First-principles data

amorphous SiO₂ surface bearing 4.1 OH groups per nm², reaction O-H* + HfCl4 → O-HfCl3* + HCl at a full inhibitor layer of phenol (bound by phenol + OH* → C6H5O* + H2O; 4.1 per nm²), less one molecule per cell,, 1.45 nm² slab cell, gas phase at 10 Pa by transition-state theory on HSE06-D3(BJ)//r²SCAN+rVV10 (remark: not checked against measurements; one patch of a glass that a learned potential made; the slab has a lower form; with estimated vibrations) => Arrhenius activation energy of the reaction from the adsorbed state (250 °C) 1.35 eV, log10 of the rate constant of the reaction from the adsorbed state in s⁻¹ (250 °C) -1.6, log10 of the reverse rate constant in s⁻¹ (250 °C) 7.1, log10 of the reaction probability per collision (250 °C) -12.3
clean (100) surface of TiN, reaction [C4H9S]* + LaCp3 → C5H5* + [C4H9S]La(C5H5)2 (LaCp3 = tris(cyclopentadienyl)lanthanum) at a full inhibitor layer of butanethiol (bound by BuSH → C4H9S* + ½ H2; 5.6 per nm²), less one molecule per cell,, 1.78 nm² slab cell, gas phase at 10 Pa by transition-state theory on optB88-vdW//r²SCAN+rVV10 (remark: not checked against measurements; from a constrained structure, not a true saddle; the reference layer relaxed to a lower form; the top may be a constrained point on the way into the layer; with estimated vibrations) => Arrhenius activation energy of the reaction from the adsorbed state (250 °C) 2.00 eV, log10 of the rate constant of the reaction from the adsorbed state in s⁻¹ (250 °C) -6.2, log10 of the reaction probability per collision (250 °C) -13.4
amorphous HfO₂ surface bearing 6.7 OH groups per nm², reaction O-H* + GaMe3 → O-GaMe2* + CH4 (GaMe3 = trimethylgallium) at a full inhibitor layer of aniline (bound by aniline + OH* → C6H6N* + H2O; 4.2 per nm²), 1.19 nm² slab cell, gas phase at 10 Pa by transition-state theory on r²SCAN+rVV10 (remark: not checked against measurements; one patch of a glass that a learned potential made; with estimated vibrations) => Arrhenius activation energy of the reaction from the adsorbed state (250 °C) 1.20 eV, log10 of the prefactor of the reaction from the adsorbed state in s⁻¹ (250 °C) 8.0, log10 of the rate constant of the reaction from the adsorbed state in s⁻¹ (250 °C) -3.5, log10 of the reverse rate constant in s⁻¹ (250 °C) -9.1, Arrhenius activation energy of desorption of the gaseous product (250 °C) 0.03 eV, log10 of the prefactor of desorption of the gaseous product in s⁻¹ (250 °C) 12.6